At the ωB97X-D3(BJ) level, gaseous CFClBr (name: bromochlorofluoromethyl radical) shows a Hirshfeld charge of the carbon atom of 0.03 e, a Hirshfeld charge of the fluorine atom of -0.06 e, a Hirshfeld charge of the chlorine atom of 0.01 e, a Hirshfeld charge of the bromine atom of 0.02 e, a Hirshfeld spin population on the C atom of 0.62 and a Hirshfeld spin population on the F atom of 0.10.
At the r²SCAN (VASP) level, Se_Si at a triple Shockley stacking fault (3SSF) of type (5,3) on (0001) in SiC in P6_3mc (4H polytype, Zhdanov numbers counted towards the Si face, charge 0) shows a Bader charge on Se at the site closest to the fault plane of 0.4 e, a minimum Se–C separation for the site nearest the fault plane of 1.941 Å, a Se off-site displacement (site nearest the fault plane) of 0.51 Å, a net atomic charge of Se from Bader analysis, far from the fault of 0.7 e, a shortest nearest-neighbour distance d(Se–C) at a site remote from the fault of 1.990 Å and an off-center displacement of Se far from the fault of 0.05 Å.
According to harmonic transition-state theory on r²SCAN+rVV10//rev-vdW-DF2, the reaction PhEt* + O* → cyclo[C(CHCH3)CHCHCHCHCH]* + OH* on Mo(110) (PhEt: ethylbenzene) (remark: the same calculation in rev-vdW-DF2 missed its lab check on barriers) has a log10 of the forward rate constant in site⁻¹ s⁻¹ at 200 °C and unit coverages of 0.3, a log10 of the forward rate constant in site⁻¹ s⁻¹ at 300 °C and unit coverages of 2.4, a log10 of the forward rate constant in site⁻¹ s⁻¹ at 400 °C and unit coverages of 3.8 and a log10 of the site-normalized backward rate constant in s⁻¹ at unit coverages, 300 °C of 5.6.
According to PBEsol ΔSCF on r²SCAN+rVV10 geometries, a surface Si atom (bonded to 4 Si, and to Ru of the adsorbate; 4.2 Å below the adsorbate-free surface's top heavy atom) beside reacted RuO4 (split into Ru (on Si) and 4 × O (on Si)) on chlorine-passivated Si(100)-2×1 surface with a single Cl on every dimer atom (coverage 0.85 per nm²) (remark: its lab check passed, but had no case like this; other products may be lower) has a Si 2p3/2 core-level binding energy (CLBE, from the surface's pre-adsorption vacuum level, aligned to one measured peak) of 104.94 eV and an E_B(Si 2p3/2) − E_B(substrate Si 2p3/2) of -0.06 eV.